Calculated properties

Compound & Symmetry & System & Method & Remark & Result \\
\hline
reaction of adsorbed BH$_{3}$ with adsorbed F to give adsorbed BH$_{2}$ and adsorbed HF on Mo(321) pre-covered with 10.8 F atoms per nm² & - & 1.11 nm² cell & harmonic transition-state theory on RPBE//rev-vdW-DF2 & - & log10 of the reverse rate coefficient in s⁻¹ per surface site at 300 °C, for unit coverages of the reacting species 5.7 \\
amorphous InZnO_x (In/Zn = 2/1) & - & metal with a share of the trapped electrons at interstitial H (charge -1; with two electrons trapped on metals) & LAK ΔSCF on r2SCAN geometries & not checked against measurements; a learned potential made the glass; most sites may ionize in a larger cell; some sites aren't minima in HSE06; most sites include a lasting rearrangement of the glass; most sites are probably less stable than at charge +1 & site-to-site variation (1σ) in the In 3d core-level shift across the 49 sites where the atom in question is In 0.30 eV \\
oxygen vacancy in amorphous mixed In–Zn oxide, metal ratio In:Zn = 1:2 & - & 156-atom sample no. 5 & HSE06 + transition-state theory with r2SCAN prefactors & a learned potential made the glass; not checked against measurements; corrected for the glass's own relaxation & activation energy of diffusion for the defect in the +2 charge state, 100–400 °C 1.48 eV; log10 D$_{0}$ (cm²/s), q = +2, 100–400 °C 0.1 \\
α-cristobalite SiO$_{2}$(101) with a single-silanol density of 4.9 nm⁻² & - & band of the O-H stretch of weakly hydrogen-bonded OH bonded to Si (the lower in wavenumber of 2 such; one mode per cell) at the reacting site after the step O-Ru(C5H5)* + H2O + H2O → O-Ru(OH)* + CpH + H2O (earlier: RuCp2 binds at O-H and loses Cp as CpH), 1.6 nm² cell & PBEsol & the product may have lower forms & ⟨d⟩ of the stretching bonds 0.983 angstrom \\
AlN(10-10), with one OH on each top Al and one H on each top N & - & Si atom (bonded to 4 Cl, and to 2 O of the surface) of intact adsorbed SiCl4, coverage 1.08 per nm² & r2SCAN on r2SCAN+rVV10 geometries & the surface is metastable, as it has a lower form; at best metastable, as a reacted form is lower & ground-state Bader charge of Si 2.96 e; Bader charge of Si with the core hole (hole charge included) 2.33 e; number of electrons gained by the adsorbate on core-hole formation from Bader analysis, which overestimates the charge transfer 0.34 \\
amorphous GaZnO_x (Ga/Zn = 1/5) & - & Zn atom (neighbours O at 1.83, 1.88 and 1.90 Å; nearest metal Zn at 2.90 Å; 2.32 Å from the defect) at an O vacancy (charge +2; the missing O was bonded to 4 Zn; nearest metals Zn at 1.9 Å, Zn at 2.0 Å, Zn at 2.3 Å, Zn at 2.4 Å and Ga at 2.9 Å) & r2SCAN & such values missed their lab check; a learned potential made the glass & C_Q(⁶⁷Zn) 60.0 MHz; EFG asymmetry parameter η 0.31 \\
monoclinic ZrO2 & P21/c & N on O's site, on the O site with 3 Zr neighbours at a mean 2.09 Å, net spin 1 μB at charge +2 and 0 μB at charge +1, in a metastable form at charge +1 & HISS & it has rearranged away from the named sites; one charge is never the lowest (negative U); such values missed their lab check & FWHM at 0 K of the luminescence from electron capture by a centre of charge +2 0.46 eV \\
AgCl surface with (100) orientation & - & reaction Ag(TMEDA)* + Cl* → Ag vacancy + AgCl(TMEDA)(g) (TMEDA = tetramethylethylenediamine) at a top Ag atom (originally bonded to 4 Cl), 1.81 nm² cell & HSE06-D3(BJ)//r2SCAN+rVV10 & not checked against measurements; the whole slab distorted, so it may not be the real surface & etch product desorption energy 2.68 eV \\
hydroxylated α-Al$_{2}$O$_{3}$(1-102) slab with a terminal OH density of 4.1 nm⁻² and a bridging OH density of 4.1 nm⁻² & - & etch step *Al + *OH + HF(g) + NH3(g) → *Al-F + H2O(g) + NH3(g) (HF turning OH into H2O, with NH3 as the proton's relay), 1.22 nm² cell & HSE06-D3(BJ)//r2SCAN+rVV10 & - & computed pre-reaction bandgap of the thin slab with surface states 6.15 eV; E$_{HOMO}$ (slab, before reaction, vs. vacuum) -7.38 eV; pre-reaction lowest unoccupied energy level of the slab with respect to vacuum -1.23 eV; computed thin-slab band gap including surface states after the reaction step and removal of any gaseous product 6.04 eV; slab HOMO energy vs. vacuum after reaction, with any gas-phase product removed -7.63 eV; lowest unoccupied energy level of the slab relative to vacuum after the reaction step and removal of any gaseous product -1.59 eV \\
gallium-doped wurtzite Zn$_{0.67}$Mg$_{0.33}$O (4.17% of the cation sites) with 2.08% compensating cation vacancies & - & stress-free, one quasi-random Zn29Mg16Ga2O48 cell & r2SCAN+rVV10 & this method missed its lab check & high-frequency dielectric constant perpendicular to the c axis 3.61; ε$_{∞}$,∥ 3.67 \\
amorphous InGaO_x (In/Ga = 1/2) & - & O atom (bonded to 2 In and 2 Ga; to 2 In and 1 Ga without the defect; 3.27 Å from the defect) at interstitial H (charge -1; as H on metal; nearest metals Ga at 1.7 Å, In at 1.9 Å, Ga at 3.0 Å, Ga at 3.3 Å and In at 3.3 Å) & HSE06 on r2SCAN geometries & such values missed their lab check; a learned potential made the glass; usually not the lowest form at this charge & ¹⁷O C_Q 3.17 MHz \\
anatase TiO$_{2}$ (I41/amd) doped with Sb on 1.56% of the Ti sites (4.6×10²⁰ cm⁻³) & - & periodic array of neutral dopants, at the undoped r2SCAN lattice, no spin-orbit coupling & LAK on r2SCAN geometries & not checked against measurements & electron Fermi energy referenced to the conduction band edge 0.200 eV \\